Calculated properties

rhombohedral K2SrMo2O8 in R-3m, rhombohedral | r2SCAN+rVV10 | net magnetic moment μ: 0.0 μB/atom